attack of OH⁻(aq) that breaks the Ge–O bond of GeF3-OSi(OH)3 (a cluster representing germanium silicate), associative pathway, 3 additional explicit waters, etchant concentration 1 mol/L by ωB97M-V/SMD//B3LYP-D4 (remark: this method missed its lab check; no saddle was found, so a constrained structure stands in for it) → electronic energy of transition state 1 (germanium–oxygen bond formation) referenced to the infinitely separated reactants -102.4 kJ/mol
the aqueous cleavage of the Sn-O bond of Sn(OH)3-OSn(OH)2CH3 (a cluster model of a tin-oxo resist) by HF with H3O⁺, 3 further explicit waters, etchant at 1 mol/L, its parts already together, a path on which the metal first binds the new group by ωB97M-V/SMD//B3LYP-D4 (remark: this method missed its lab check; includes the metal's uptake of water; the metal may hold too few waters; forms with a further bridge, which can be much lower, were left out) → electronic energy of the first saddle point (Sn–F bond making with H transfer) relative to the separated-reactant asymptote -135.7 kJ/mol, electronic energy change from separated reactants to the intermediate in which the metal has gained a ligand other than water and the bond is still intact -211.0 kJ/mol, TS2 electronic energy (Sn-O bond breaks, vs. free reactants) -167.8 kJ/mol
HF2⁻ attack on a Si(NH2)3-NHBH2 cluster representing SiBN with Si–N bond rupture in aqueous medium, associative pathway, 3 additional explicit waters, etchant concentration 1 mol/L by ωB97M-V/SMD//B3LYP-D4 (remark: this method missed its lab check) → electronic energy of the first saddle point (Si–F bond making with H transfer) relative to the separated-reactant asymptote -11.2 kJ/mol, electronic energy of the intermediate adduct with respect to the isolated reactants -20.8 kJ/mol, ΔE(TS2, Si–N cleavage + H transfer) vs. separated reactants 0.9 kJ/mol